CoPd2PtSi4 in #6 by DFT-PBE -> average Pd-site bond length (10 nearest neighbors) 2.666 Å
CoGe2Pd3Si2 in #6 by DFT-PBEsol -> average Pd-site bond length (10 nearest neighbors) 2.666 Å
CoPd3Si4 in Pm by DFT-PBE -> average Pd-site bond length (10 nearest neighbors) 2.658 Å
IrPd3Si4 in #6 by DFT-PBE -> average Pd-site bond length (10 nearest neighbors) 2.683 Å